DFT results

Task: estimate the hybrid DFT (HSE06) result for a tetragonal Ca$_3$CuN$_2$O(110) slab (P4/mmm) (12.3 Å slab).
Answer: work function 3.40 eV

Q: What does DFT-PBEsol give for the (010) surface of Sr2IrGe (Amm2) (11.8 Å film)?
A: The work function is 3.05 eV.